Simulation summary

When the (131) surface of CsNdCuTe3 (Cmcm) is calculated with r²SCAN, the surface energy σ is 0.26 J m⁻².